Computed values

| Crystal | System | Method | Remark | ¹⁷O quadrupole coupling C_Q (eQV_zz/h) [MHz] | Asymmetry η_Q of the quadrupole coupling tensor |
|---|---|---|---|---|---|
| glassy InGaZnO4 | O atom (bonded to 2 In and 1 Ga; 2.60 Å from the defect) at interstitial H (charge -1; as H on metal; nearest metals In at 1.7 Å, Ga at 1.9 Å, Ga at 2.9 Å, In at 3.4 Å and In at 3.5 Å) | r2SCAN meta-GGA | such values missed their lab check; a learned potential made the glass; usually not the lowest form at this charge | 3.75 | 0.30 |